{"compound": "Ti_ad on free-standing ML 2H-WSe2 at 4% tensile biaxial strain", "method": "HSE06", "remark": "the same atoms are lower as another defect; such sites, shapes and spins missed their lab check", "h_Ti above the outer atomic plane (q = +1) [Å]": 1.53, "Bader charge of Ti for the defect in charge state +1 [e]": 1.13, "net magnetic moment from spin at q = -1 [μB]": 1, "nearest-neighbour Ti–Se distance in charge state -1 [Å]": 2.39, "h_Ti above the outer atomic plane (q = -1) [Å]": 0.51, "Bader charge of Ti for the defect in charge state -1 [e]": 1.29}